Simulation summary

ZrPtSi2 (R-3m) | HSE06 | formation energy per atom: -0.82 eV per atom
orthorhombic CuIr$_3$ (Cmmm, orthorhombic) | HSE06 | formation energy per atom: 0.18 eV per atom
rhombohedral PdCo$_3$Si$_4$ (R3, rhombohedral) | LDA (remark: doubtful: it includes the strain energy of another functional's geometry) | formation energy per atom: -0.63 eV per atom
tetragonal Ba$_3$AlO$_5$ (I4/mcm, tetragonal) | PBEsol | formation energy per atom: -2.66 eV per atom
trigonal Cu$_2$In$_3$ (P$\bar{3}$m1, trigonal) | r2SCAN+SOC | formation energy per atom: 0.01 eV per atom
trigonal InGeTe$_3$ (P$\bar{3}$1m, trigonal) | LDA | formation energy per atom: -0.18 eV per atom
ScAu2Zn (Fm-3m) | PBEsol | formation energy per atom: -0.63 eV per atom
hexagonal Sc$_3$PdGa$_5$ (P$\bar{6}$2m, hexagonal) | MS-B86bl | formation energy per atom: -0.79 eV per atom